Computed values

vdW-DF-cx gives Zr2TiSi2 (space group P4/mbm) (remark: doubtful: it includes the strain energy of another functional's geometry) an energy of mixing from Ti3Si2 and Zr3Si2 in the P4/mbm structure of -0.042 meV/atom.